Simulation summary

transition-state theory on PBEsol with r2SCAN+rVV10's prefactor predicts that a single Ru adatom on Cu(111) with Ir in a quarter of its top layer (remark: not checked against measurements; the added element's arrangement is assumed) has a rate per path of hopping in the easiest direction (25 °C) of 490000 s⁻¹, a rate per path of hopping in the easiest direction (100 °C) of 1e+07 s⁻¹, a rate per path of hopping in the easiest direction (250 °C) of 3.3e+08 s⁻¹ and a rate per path of hopping in the easiest direction (400 °C) of 2.3e+09 s⁻¹.